DFT results

formula	space group	case	method	remark	result
CH2CHCHCH(ads) on Si-terminated MoSi2(112), tetragonal phase	-	-	rev-vdW-DF2	-	net Bader charge on the adsorbate -1.49 e; work function change on adsorption (one adsorbate per 1.24 nm²) -0.15 eV; highest harmonic wavenumber of the adsorbate 3062 cm-1
benzaldehyde adsorbed on TiN(111), with a full layer of NH in the places of the next N	-	coverage 1.08 per nm², intact	rev-vdW-DF2	not checked against measurements; an idealized termination	adsorption energy (negative if bound) -0.62 eV
Ru(0001), with a quarter layer of O in hcp hollows (2×2)	-	surface Ru atom (bonded to H and 9 Ru, and to Si of the adsorbate; 1.1 Å below the adsorbate-free surface's top heavy atom) beside reacted SiH3(NiPr2) (split into C6H14NSi (on O and Ru) and 3 × H (on Ru)), coverage 0.99 per nm²	RPBE ΔSCF on r2SCAN+rVV10 geometries	its lab check passed, but had no case like this; other products may be lower	core-level Ru 3d5/2 binding energy (from the Fermi level, calibrated to one measured line) 279.86 eV; core-level Ru 3d5/2 binding-energy shift (relative to the substrate's own line) -0.13 eV
splitting of the silicon–hydrogen bond of Si(SiH3)(SnH3)(OH)–H (a cluster mimicking SiGeSn) by the HF2⁻ anion in water	-	3 extra explicit H2O, [etchant] = 1 M, direct route, no adduct	B3LYP-D4/C-PCM	this method missed its lab check; a lower path may exist	Gibbs energy rise at 25 °C (between the two points that set ωB97M-V's barrier) 128.6 kJ/mol
the gas-phase ion-pair formation e⁻ + SnH2(NHMe2) → SnH(NHMe2)⁺ + H⁻ + e⁻	-	-	CCSD(T)//ωB97X-D3(BJ)	not checked against measurements	thermochemical threshold energy at 0 K 7.97 eV
first transition state in the aqueous cleavage of the Si-O bond of Si(C(CH3)3)(OH)2-OSiH3 (a cluster model of a low-k film or a silane's monolayer) by OH⁻	-	3 further explicit waters, etchant at 1 mol/L, associative path; at this point: Si-O forms	B3LYP-D4/C-PCM	-	Si-O distance (bond to the leaving group) 1.699 Å; magnitude of the imaginary frequency 184 cm-1; Si-O distance (forming bond) 2.321 Å; angle between the forming bond and the bond to the leaving group 168 degrees
Al–H bond cleavage in AlH(N(CH3)3)* to form Al(N(CH3)3)* and H* on Pt(111)	-	-	RPBE//rev-vdW-DF2	a pose with a barely broken bond is lower; the saddle is mainly another motion than the bond's breaking	activation barrier from the adsorbed reactant 0.04 eV
amorphous InGaZnO4 generated with a cooling rate of 270 K/ps	-	O atom (bonded to 1 Ga and 2 Zn; 3.25 Å from the defect) at an O vacancy holding one H (charge -1; as H on metal; the missing O was bonded to 2 In and 2 Zn; nearest metals Zn at 1.9 Å, In at 2.0 Å, In at 2.5 Å, Zn at 2.8 Å and In at 3.5 Å)	r²SCAN	such values missed their lab check; a learned potential made the glass; metals trap two of the electrons, and in HSE06 such forms are almost never as stable as charge +1; includes a lasting rearrangement of the glass	quadrupole coupling C_Q of ¹⁷O 4.47 MHz; field-gradient asymmetry η 0.74
gaseous TiHF3	-	name: trifluorohydridotitanium	CCSD(T)//ωB97X-D3(BJ)	not checked against measurements	vertical ionization energy 12.42 eV; adiabatic ionization energy (the cation is rearranged) 9.53 eV; vertical electron affinity 0.83 eV; adiabatic electron affinity 1.58 eV; anion vertical detachment energy 2.25 eV
amorphous HfO2 surface with OH at an areal density of 6.7 nm⁻²	-	N atom (in C8H25N4Sn; bonded to 2 C and Sn) of reacted Sn(NMe2)4 (turned into C8H25N4Sn (with H from the slab, on Hf and O)), surface coverage 0.84 nm⁻²	r2SCAN ΔSCF on r2SCAN+rVV10 geometries	not checked against measurements; one small patch, and a learned potential made the glass; other products may be lower	core-level N 1s binding-energy shift (relative to N bonded to 2 C and Sn in gaseous Sn(NMe2)4) -0.90 eV; initial-state part of the N 1s shift (relative to N bonded to 2 C and Sn in gaseous Sn(NMe2)4) -0.12 eV; final-state (screening) part of the N 1s shift (relative to N bonded to 2 C and Sn in gaseous Sn(NMe2)4) -0.78 eV
Al3Sc (scandium trialuminide)	Pm-3m	freestanding [100]-oriented nanowire, 0.46 nm in diameter,, wire stoichiometry Al3Sc, 4 atoms in the 1D unit cell, temperature 300 K, axial current flow	PBEsol on rescaled r2SCAN geometries	not checked against measurements	ballistic conductance (Fermi level shifted by -0.2 eV) 2.83 G₀; ballistic conductance (Fermi level shifted by -0.1 eV) 2.42 G₀; ballistic conductance (Fermi level shifted by +0.1 eV) 1.89 G₀; ballistic conductance (Fermi level shifted by +0.2 eV) 1.55 G₀
CdI2-type rhodium ditelluride	-	geometry optimized at the r²SCAN level	HSE06 + Boltzmann transport with a constant mean free path	not checked against measurements; without dispersion, so weakly bound layers or chains may lie too far apart	transverse orbital magnetoresistance Δρ/ρ (averaged over three axes, with field times mean free path at 100 T nm) 0.58 %; transverse orbital magnetoresistance Δρ/ρ (averaged over three axes, with field times mean free path at 1000 T nm) 21 %; longitudinal orbital magnetoresistance Δρ/ρ (averaged over three axes, with field times mean free path at 100 T nm) 0.43 %; longitudinal orbital magnetoresistance Δρ/ρ (averaged over three axes, with field times mean free path at 1000 T nm) 20 %